DFT results

Q: What does LDA give for a two-dimensional crystal of ScSbSeTe2 (uniaxial Δa/a0 = +0.5%, with a the shortest lattice vector) (remark: doubtful: the k-points may have missed a band edge, or a crossing of bands)?
A: The ionization potential is 6.04 eV.

Task: estimate the PBE result for alpha-AlH3.
Answer: mean electron effective mass 0.31 electron masses